{"compound": "cubic ZrCu₂Zn", "space_group": "Fm3̄m, #225", "method": "HSEsol", "mean density of states in a window of roughly ±0.2 eV centred on E_F [states/eV per atom]": 0.239, "Fermi-surface average of v_F [10⁵ m/s]": 6.852}
{"compound": "Sc2TiGa", "space_group": "P4/mmm", "system": "on the lattice of Sc2HfGa", "method": "r2SCAN+SOC", "mean density of states in a window of roughly ±0.2 eV centred on E_F [states/eV per atom]": 0.982, "Fermi-surface average of v_F [10⁵ m/s]": 2.845}
{"compound": "In3Pb", "space_group": "Pm-3m", "method": "BEEF-vdW", "remark": "doubtful", "mean density of states in a window of roughly ±0.2 eV centred on E_F [states/eV per atom]": 0.404, "Fermi-surface average of v_F [10⁵ m/s]": 10.44}
{"compound": "tetragonal La₂Y₂Sn₂O", "space_group": "I4/mmm, #139", "method": "DFT-LDA", "mean density of states in a window of roughly ±0.2 eV centred on E_F [states/eV per atom]": 1.033}
{"compound": "tetragonal Mg₄IrCu", "space_group": "I422, #97", "method": "HSE", "mean density of states in a window of roughly ±0.2 eV centred on E_F [states/eV per atom]": 0.141, "G_VRH [GPa]": 42.26, "polycrystalline Young's modulus (Hill) [GPa]": 105.2, "c11 [GPa]": 106.8, "c12 [GPa]": 61.60, "c13 [GPa]": 35.75}
{"compound": "InB3Sb2As2", "space_group": "Amm2", "method": "HSE", "mean density of states in a window of roughly ±0.2 eV centred on E_F [states/eV per atom]": 0.134}
{"compound": "orthorhombic TaW₃Mo₄", "space_group": "Pmmm, #47", "system": "-1.5% (100) biaxial strain", "method": "rev-vdW-DF2", "mean density of states in a window of roughly ±0.2 eV centred on E_F [states/eV per atom]": 0.513}
{"compound": "SrCdSi", "space_group": "I-4m2", "method": "HSE12s", "mean density of states in a window of roughly ±0.2 eV centred on E_F [states/eV per atom]": 0.436}